DFT results

tetragonal ScZrTiRu₃ in P4mm was studied in r2SCAN, where its total magnetic moment per atom equals 0.0 μB/atom.
Within r2SCAN, Ti₄GaC₃ MAX phase is found to have a total magnetic moment per atom of 0.0 μB/atom.
Within r2SCAN, Hf4C3N in R-3m is found to have a total magnetic moment per atom of 0.0 μB/atom.
Within r2SCAN, rhombohedral Rh₃InSn in R3̄m is found to have a total magnetic moment per atom of 0.0 μB/atom.
Within r2SCAN, tetragonal LiCa₂YZr₂Ti₂O₁₂ in P4₂ is found to have a total magnetic moment per atom of 0.0 μB/atom.
tetragonal Cu₂Mg₃S₄ in P4₂/nmc was studied in r2SCAN, where its total magnetic moment per atom equals 0.0 μB/atom.
Within r2SCAN, Y4HfN5 in I4/m is found to have a total magnetic moment per atom of 0.0 μB/atom.
ZrBeSi in P63/mmc was studied in r2SCAN, where its total magnetic moment per atom equals 0.0 μB/atom.
orthorhombic CaHfO3 in Pnma was studied in r2SCAN, where its total magnetic moment per atom equals 0.0 μB/atom.
Within r²SCAN+rVV10, Cd7SnTe8 in F-43m is found to have a total magnetic moment per atom of 0.0 μB/atom.
Within r2SCAN, tetragonal YPd₂O₄ in I4₁/a is found to have a total magnetic moment per atom of 0.0 μB/atom.
V2ReCo in Fm-3m was studied in r2SCAN, where its total magnetic moment per atom equals 0.5 μB/atom.
rhombohedral LiZn₂InO₄ in R3̄m was studied in r2SCAN, where its total magnetic moment per atom equals 0.0 μB/atom.
Within r²SCAN+rVV10, Mg4HgAl2Te4Se4 in I-4m2 is found to have a total magnetic moment per atom of 0.0 μB/atom.
rhombohedral Na₃CuTa₄O₁₂ in R3 was studied in r2SCAN, where its total magnetic moment per atom equals 0.0 μB/atom.
orthorhombic Tl₂SrO₄ in Pnma was studied in r2SCAN, where its total magnetic moment per atom equals 0.0 μB/atom.